First-principles data

PBEsol run on cubic perovskite BaSnO3, substitutional Sr impurity at the Ba site, on 1 of 8 sublattice sites (remark: doubtful: it includes the strain energy of another functional's geometry) finished: substitution energy E_sub = 0.05 eV
r²SCAN+D3(BJ) run on MoVS4 in P-6m2, no. 187, substitutional Sb impurity at the vanadium site, on 1 of 4 sublattice sites finished: substitution energy E_sub = 4.52 eV